Computed values

Ni5CoSi2 (P4/mmm), (001) surface
functional: r2SCAN
surface formation energy: 2.6 J/m2

MgPtTeO6 (P321), (10-10) surface
functional: r2SCAN
IP: 6.8 eV